| compound | space group | case | functional | remark | result |
|---|---|---|---|---|---|
| Ru(0001), with a full layer of H in fcc hollows | - | Hf atom (in C11H24HfN3, which has no bond to the surface; bonded to 3 N and 5 C) of reacted HfCp(NMe2)3 (turned into C11H24HfN3 (with H from the slab, with no bond to the surface)), coverage 0.99 per nm² | PBEsol ΔSCF on r2SCAN+rVV10 geometries | not checked against measurements; other products may be lower; the hole is probably overscreened in this small cell; a charge-transfer final state, so the main line may lie higher; less sure for a transition metal in a compound | core-level Hf 4f7/2 binding-energy shift (relative to Hf bonded to 3 N and 5 C in gaseous HfCp(NMe2)3, after adding the adsorbate-free surface's work function) 1.09 eV |
| monoclinic La5Ru2 intermetallic | C2/c | structure optimized with r2SCAN, axes chosen so that a > c > b | r2SCAN + Boltzmann transport with a constant mean free path | not checked against measurements | transverse orbital magnetoresistance Δρ/ρ (averaged over three axes, with field times mean free path at 100 T nm) 6.2 %; transverse orbital magnetoresistance Δρ/ρ (averaged over three axes, with field times mean free path at 1000 T nm) 120 %; longitudinal orbital magnetoresistance Δρ/ρ (averaged over three axes, with field times mean free path at 100 T nm) 3.2 %; longitudinal orbital magnetoresistance Δρ/ρ (averaged over three axes, with field times mean free path at 1000 T nm) 45 % |
| anatase TiO2 | I41/amd | Ti-site Cu, charge -1, spin 1, about D2d symmetry, nucleus: Ti with 6 O at 1.90 to 2.01 Å, 3.01 Å from the atom with the most spin, mean of 4 alike | r2SCAN on HSE06 geometries | - | net spin on the atom (in its Voronoi cell) -0.003 electrons |
| clean (111) surface of copper | - | reaction Hf(NMe2)4 → C8H23HfN4* + H* (by C-H scission; Hf(NMe2)4 = tetrakis(dimethylamido)hafnium) at a full inhibitor layer of pyrrole (bound by pyrrole → C4H4N* + ½ H2; 4.0 per nm²), less one molecule per cell,, 1.48 nm² surface unit cell, gas-phase pressure of 10 Pa | transition-state theory on rev-vdW-DF2//r2SCAN+rVV10 | not checked against measurements; with estimated vibrations | Arrhenius activation energy of the reaction from the adsorbed state (250 °C) 0.78 eV; log10 of the rate constant of the reaction from the adsorbed state in s⁻¹ (250 °C) 5.6; log10 of the reverse rate constant in s⁻¹ (250 °C) 9.8; log10 of the reaction probability per collision (250 °C) -8.5 |